Computed values

TmNi4B4 (P42/nmc); PBE (remark: 4f moments left out); magnetic moment: 0.00 Bohr magnetons per atom
CsSnCl3 (R-3); PBE; magnetic moment: 0.00 Bohr magnetons per atom
Cs₂RbCaCl₅ (P4/mmm, #123); r²SCAN+rVV10; magnetic moment: 0.00 Bohr magnetons per atom
Ba4SrTl2Bi (I4/mcm); r²SCAN+rVV10; magnetic moment: 0.12 Bohr magnetons per atom
Cs₂HgPb (Cmcm, #63); r²SCAN+rVV10; magnetic moment: 0.00 Bohr magnetons per atom
La3Eu4Rh4Te5 (R-3m); PBE; magnetic moment: 1.73 Bohr magnetons per atom
CsTa(BO₃)₂ (I4₁/amd, #141); r²SCAN; magnetic moment: 0.00 Bohr magnetons per atom
RbLuF₄ (R3̄m, #166); PBEsol; magnetic moment: 0.00 Bohr magnetons per atom
Hf₂SbO₆ (P1̄, #2); r²SCAN; magnetic moment: 0.00 Bohr magnetons per atom
Cs₃AgS₂ (R3̄c, #167); r²SCAN+rVV10; magnetic moment: 0.00 Bohr magnetons per atom
orthorhombic perovskite CaCoO3 (Pnma); r²SCAN; magnetic moment: 0.00 Bohr magnetons per atom
LiCr₂O₄ (Imma, #74); r²SCAN; magnetic moment: 0.00 Bohr magnetons per atom